Simulation summary

Hf4Co2IrCu [R-3m], 193Ir Mössbauer spectrum by r2SCAN => quadrupole splitting (Ir) -0.24 mm/s, field gradient Vzz (Ir) -1.54 ×10²¹ V/m², field gradient's asymmetry (Ir) 0.00
LaCuAu [P-6m2, No. 187], 197Au Mössbauer resonance by r2SCAN => quadrupole splitting (Au) 3.38 mm/s, field gradient Vzz (Au) 31.8 ×10²¹ V/m², field gradient's asymmetry (Au) 0.00